At the PBEsol on r2SCAN+rVV10 geometries level, a freestanding rutile-type TiO₂ (P42/mnm) nanosheet with (110) faces and a thickness of 6 cation layers (2×1 cell, bare, doped with 2 Al for Ti and 1 O vacancy per 38 Å² cell, dopants in the second cation layer) (remark: not checked against measurements) shows a solution energy (taking up corundum and giving off rutile TiO2) of 0.944 eV per Al and a change on doping in the vacuum-level step (face near the dopants minus far face) of 0.50 eV.
According to one-shot HSE06 on r2SCAN+rVV10 orbitals and geometries, a vacuum-separated HfO₂ (100) slab containing 6 cation planes and constructed from the non-centrosymmetric orthorhombic structure (space group Pca2_1) (polar axis c, 1×2 cell, bare, doped with 1 Al for Hf and 1 F for O per 51 Å² cell, dopants in the second cation layer) (remark: not checked against measurements; includes a lasting rearrangement of the host) has a solution energy (taking up corundum and HF and giving off monoclinic HfO2 and H2O) of -0.666 eV per Al.
According to PBEsol on r2SCAN+rVV10 geometries, a free-standing (111) film of 6 cation layers cut from polar orthorhombic (Pca21) ZrO2 (polar axis c, with 1 × (OH⁻ added on the positive face and H⁺ added on the negative face), doped with 1 Al for Zr and 1 interstitial H per 46 Å² cell, dopants in the outermost cation layer at the polarization's positive face) (remark: not checked against measurements) has a solution energy (taking up corundum and H2O and giving off monoclinic ZrO2) of -0.261 eV per Al.
According to LDA on r2SCAN+rVV10 geometries, an unsupported (101̄0) nanosheet of 6 cation layers taken from the wurtzite polymorph of GaN (P6_3mc) (2×1 cell, bare, doped with 1 Al for Ga per 33 Å² cell, dopants in the middle layers) (remark: not checked against measurements) has a solution energy (taking up wurtzite AlN and giving off wurtzite GaN) of 0.061 eV per Al and a magnitude of the change on doping in the vacuum-level step of 0.01 eV.
At the r2SCAN on r2SCAN+rVV10 geometries level, a substrate-free (0001) slab of 6 cation planes cut from hexagonal La₂O₃ (space group P-3m1) (indexed on a 3.9 × 3.9 × 6.1 Å cell, 2×2 cell, bare, doped with 1 Al for La per 53 Å² cell, dopants in the middle layers) (remark: not checked against measurements) shows a solution energy (taking up corundum and giving off hexagonal La2O3) of 1.309 eV per Al and a magnitude of the change on doping in the vacuum-level step of 0.55 eV.